Calculated properties

RPBE//rev-vdW-DF2 run on Mo(CH3C(CH2)(CH3)N)((CH3)3CN)(N(CH3)2)2 adsorbed on Si-terminated tetragonal MoSi2(112) (remark: the same calculation in rev-vdW-DF2 missed its lab check) finished: energy of formation from Mo(s), CH4(g), NH3(g) and H2(g) = 12.78 eV